{"formula": "hydroxylated α-cristobalite SiO2(101) (single silanols, 4.9 OH/nm²)", "case": "surface O atom (bonded to H and Si, and to Mo of the adsorbate; donating an H bond to O; 0.1 Å below the adsorbate-free surface's top heavy atom) beside the adsorbed product of the step O-MoCl4* + MeOH → O-MoCl3(OMe)* + HCl (earlier: MoCl5 binds at O-H and loses Cl as HCl), surface coverage 0.61 nm⁻²", "xc": "HSE06 ΔSCF on r²SCAN+rVV10 geometries", "remark": "its lab check passed, but had no case like this; the product may have lower forms", "core-level O 1s binding energy (from the vacuum level of the adsorbate-free surface, calibrated to one measured line) [eV]": 539.06, "core-level O 1s binding-energy shift (relative to the substrate's own line) [eV]": 1.11}